Calculated properties

crystal & symmetry & system & theory & result & experimental value \\
\hline
ordered Hg0.5Mg0.5S & - & (110) slab, about 11 Å thick ({100} on the underlying cubic axes), with Pb for the outermost Hg & LDA & workfunction 4.16 eV & - \\
rock-salt germanium monoselenide & Fm-3m & - & r²SCAN+rVV10 & calculated energy band gap 0.00 eV & GeSe (orthorhombic): band gap 1.2 eV (approximate value) \\
Cd (cadmium metal) & - & (111) slab, about 13 Å thick, with Ge for the outermost Cd & rSCAN & workfunction 4.41 eV & - \\
SnP3 & R-3m & neutral P interstitial, 32-atom cell, P-rich & PET-MAD-S 1.6 (machine-learned potential) & defect formation enthalpy ΔH_f 2.26 eV & - \\